Computed values

NbH (niobium monohydride) (R-3m) was studied in a learned potential, harmonic, on a structure that the potential relaxed and DFT didn't, where its wavenumber of the lowest-lying q = 0 optical phonon computed with an ML potential (negative for an unstable mode) equals 138 cm-1, its highest Γ-point phonon frequency without LO-TO splitting (machine-learning potential) equals 1331 cm-1, its minimum phonon frequency over cell-doubling q-points with a machine-learned interatomic potential (negative values denote imaginary frequencies) equals 61 cm-1, its frequency of the most unstable phonon mode with a machine-learned interatomic potential (negative, or 0 if all modes are stable) equals 0 cm-1, its phonon ω_max (MLIP) equals 1352 cm-1 and its average vibrational frequency calculated with a machine-learned force field equals 719 cm-1.
Within Meep, on r2SCAN, Ga2BiSb2 (R3m) is found to have a wire-grid PER at 365 nm of 37.0 dB and a wire-grid transmittance T at λ = 365 nm of 63 %.
The (210) facet of ScNiAs (F-43m) (treated as non-magnetic) was studied in r²SCAN, where its surface energy σ equals 1.8 J/m².
Within Boltzmann equation in the hybrid HSE06, with Au's mass set to 63.5, FeAuO2 (R-3m) (temperature: 300, mass of: Au, mass: 63.5) (remark: without scattering by spins, k-mesh untested) is found to have an average κL at room temperature (HSE06 BTE, one element's mass modified) of 21.23 W/(m·K), a lattice thermal conductivity along the most conductive direction at room temperature from the Boltzmann transport equation (HSE06, atomic mass of one element changed) of 29.66 W/(m·K), a lowest directional κL at room temperature from the HSE06 phonon Boltzmann transport equation with one element's mass modified of 17.02 W/(m·K), a ratio of maximum to minimum directional lattice thermal conductivity at room temperature from the Boltzmann transport equation with HSE06 and a modified atomic mass for one element of 1.74, an average κL without isotope scattering at room temperature (HSE06 BTE, one element's mass modified) of 21.31 W/(m·K) and a HSE06 phonon BTE thermal conductivity in the a direction at room temperature with a modified mass for one atomic species of 17.02 W/(m·K).
Lu2Cu6ScIn3O12 (R-3) was studied in r2SCAN+U, where its magnetization M equals 0.0 Bohr magnetons per atom.
Within r²SCAN, ScZr2B4N (R3m) is found to have a magnetization M of 0.0 Bohr magnetons per atom.
MgRh2TiO6 (R3) was studied in Boltzmann equation in r2SCAN+U, where its relative contribution of phonon coherences to the lattice thermal conductivity at room temperature (BTE, r2SCAN+U) equals 1.47 %, its κL,max/κL,min at room temperature from the r²SCAN+U phonon BTE equals 1.21, its minimum over directions of the lattice thermal conductivity κl at room temperature from Boltzmann transport using r2SCAN with a Hubbard U correction equals 16.99 W/(m·K), its mean phonon Γ/ω at room temperature (r2SCAN+U BTE) equals 1.22 % and its orientation-averaged phonon thermal conductivity at room temperature from r²SCAN+U Boltzmann transport calculations equals 18.21 W/(m·K).
Within r²SCAN, Na3MgP (P-3m1) is found to have a mean atomic volume of 31 Å^3/atom.
Within HSE06, BeGeAs2 (I-42d) is found to have a calculated minimum vertical gap between the valence and conduction bands of 1.71 eV.
Within r²SCAN, NbRe2B (Cmcm) is found to have a shear modulus G of 184 GPa and a modulus of elasticity of 464 GPa.
Within r2SCAN+rVV10, the (10-1) surface of SOF2 (P21) is found to have a surface energy σ of 0.1 J/m².
The (21-30) facet of Mg2TeSe (P6_3/mmc) was studied in r2SCAN+rVV10, where its surface energy σ equals 0.6 J/m².
Sc3Zr4Tc16Zn (P3m1) was studied in linear response in r2SCAN, where its λ equals 1.14.
Within Meep, on r2SCAN, LaNiRuP2 (I-4m2) is found to have a wire-grid PER at 248 nm of 32.2 dB and a wire-grid transmittance T at λ = 248 nm of 44 %.
LiBO2 (lithium metaborate) (P2_1/c) was studied in r2SCAN, on the structure from r2SCAN, where its ε∞ (r2SCAN) equals 2.51.
The (10-12) facet of Ta2Ni3Si (P6_3/mmc) was studied in r²SCAN, where its work function equals 4.1 eV.
ZnMnO2 (I-42d) was studied in r2SCAN+U, where its maximum local magnetic moment equals 4.01 μB, its magnetization equals 0.00 T and its energetic preference for ferromagnetism over the lowest-lying alternative ordering equals -100 meV per magnetic atom.
Within r²SCAN, Ti2WB4 (Imm2) is found to have a shear modulus G of 248 GPa and a modulus of elasticity of 575 GPa.
rock salt lead monotelluride was studied in AMSET without the carriers' screening of phonons (r2SCAN's bands fitted to HSE06's, with spin-orbit coupling), where its AMSET carrier mobility at an n-type doping level of 10¹⁹ cm⁻³ and T = 600 K equals 338 cm² V⁻¹ s⁻¹.
Mg7MnO6(AsO4)2 (P3) was studied in r2SCAN+U+rVV10, where its density equals 3.89 g/cm^3 and its energy relative to competing phases equals 98 meV atom⁻¹.
ferrielectric copper indium phosphorus sulfide was studied in r2SCAN+rVV10, where its compression modulus equals 34 GPa.
The (100) facet of SrYAlTiO6 (Pc) was studied in r²SCAN (remark: may be polar), where its surface energy σ equals 1.5 J/m².
Within r2SCAN+rVV10, Al2GeSiTe2 (R3m) is found to have a mean atomic volume of 28 Å^3/atom.
K5MnZrNbO5F6 (P-42_1m) was studied in r2SCAN+U+rVV10, where its mean atomic volume equals 15 Å^3/atom.
ThSb2O7 (Imma) (wavelength: 248, thickness: 2000, diameter: 80, bias: 5, gap: HSE06, bands: semilocal, electron mobility: 65, hole mobility: 2.8) was studied in a device simulation on DFT inputs (remark: with an input set by hand), where its electron drift mobility in the photodiode equals 65.0 cm² V⁻¹ s⁻¹ and its μp in the photodiode equals 2.8 cm² V⁻¹ s⁻¹.
Tl8Al6Si6O24ClF (P23) (temperature: 300) was studied in Boltzmann equation in the hybrid HSE06, where its orientationally averaged κph at room temperature from the BTE with HSE06 force constants equals 1.18 W/(m·K), its min. principal κL (300 K, BTE, HSE06) equals 1.18 W/(m·K), its max/min LTC anisotropy at room temperature (DFT-HSE06 + BTE) equals 1.00, its average frequency-normalised phonon broadening at room temperature at the HSE06 level equals 7.6 % and its relative coherence contribution to the lattice thermal conductivity at room temperature (HSE06) equals 52 %.
Within r²SCAN, ScVCrSn (F-43m) is found to have a density of 6.10 g/cm^3, an energy relative to competing phases of 33 meV atom⁻¹ and a cohesive energy (E_coh) of 4.19 eV atom⁻¹.
Within r²SCAN, Ge9O3N10 (P2_1/m) is found to have a density of 4.55 g/cm^3, an energy relative to competing phases of 31 meV atom⁻¹ and a cohesive energy (E_coh) of 4.62 eV atom⁻¹.
Within r²SCAN, Sn2TeS (Pmn2_1) is found to have a mean atomic volume of 30 Å^3/atom.
Within PBEsol, the (211) facet of Os2TiAl (Fm-3m) is found to have a surface energy σ of 3.1 J/m².
Within HSE06, zinc blende ZnTe is found to have a calculated minimum vertical gap between the valence and conduction bands of 2.32 eV and a calculated SOC-corrected band gap of 2.02 eV. Experiment gives it a band gap of 2.3 eV (zincblende) and a band gap of 2.28 eV (cubic, 300 K, direct).
Within r²SCAN, K7Pd6(Se2)3(BF4)Se6 (R3m) is found to have a shear modulus G of 12 GPa and a modulus of elasticity of 32 GPa.